Task: estimate the ωB97M-V/SMD//B3LYP-D4 with no outer waters and a literature proton hydration energy result for the solution-phase equilibrium [Zn(CH₂N₅)(H₂O)₅]⁺ ⇄ [Zn(CH₂N₅)(OH)(H₂O)₃] + H⁺ + H₂O (solvent: water) (ligand, in any protonation state: 5-aminotetrazolate) (remark: this method missed its lab check; the method's mean absolute error on like measurements is 4.1 log units).
Answer: acid dissociation constant (pKa) at 25 °C 7.1 and Δ_rG⦵(25 °C) 40.5 kJ mol⁻¹

Q: What does r2SCAN-D4/SMD//B3LYP-D4 with no outer waters and a literature proton hydration energy give for the loss of one H⁺ and 3 H₂O from [Hg(C₂H₃N₃)(H₂O)₅]²⁺ to give [Hg(C₂H₃N₃)(OH)(H₂O)]⁺ in aqueous solution (ligand, in any protonation state: 1,2,4-triazole) (remark: the same calculation in ωB97M-V/SMD missed its lab check; the method's mean absolute error on like measurements is 4.0 log units)?
A: The acid dissociation constant (pKa) at 25 °C is -5.0.